TaWTe2S2 [R-3m], (0001) surface by optB86b-vdW => work function 6.13 eV
In26P26SeTc(110) slab [#216] by r2SCAN+rVV10 => surface energy 0.84 J/m2
ordered Hf0.75Zr0.25C [#166], copper dissolved at low concentration by r2SCAN meta-GGA => heat of solution of Cu 2.13 eV, heat of solution of Cu at saturation 2.16 eV, change of volume by one atom of Cu 9.7 Å³, excess of the heat at saturation over that from the element 0.03 eV
Al2C7OSi6 [#26] by r2SCAN meta-GGA => density 3.18 g/cm³, energy above competing phases 37 meV/atom, cohesive energy 6.27 eV/atom
BaCuTe3Y [#63] by r2SCAN+rVV10 => density 6.03 g/cm³, energy above competing phases -35 meV/atom, cohesive energy 4.52 eV/atom
CrO8SiTe [#20] by r2SCAN meta-GGA => shear modulus 18 GPa, Young's modulus 44 GPa
WO3 [P6cc] by r2SCAN meta-GGA => shear modulus 46 GPa, Young's modulus 125 GPa
BeMgNaScSe5Zn [#160] by HSE06 hybrid DFT => calculated least direct gap 3.09 eV
BaF2HLaO [#166], potassium substituting for barium (KBa) by r2SCAN+rVV10, against HSE06's band edges => defect's deepest level, from the nearer band edge 1.49 eV, defect's donor level, below the conduction-band bottom 3.43 eV, defect's acceptor level, above the valence-band top 1.49 eV
MnN [P4/mmm], (110) surface by RPBE => adsorption energy of H by RPBE -0.65 eV, adsorption energy of OH by RPBE 0.19 eV, adsorption energy of H less that of OH by RPBE -0.85 eV
AlKLa2Se5 [#140] by r2SCAN meta-GGA => density 4.93 g/cm³, energy above competing phases 49 meV/atom, cohesive energy 4.63 eV/atom
Mn8O33Sb16 [#1] by r2SCAN+U => volume 16.2 Å³/atom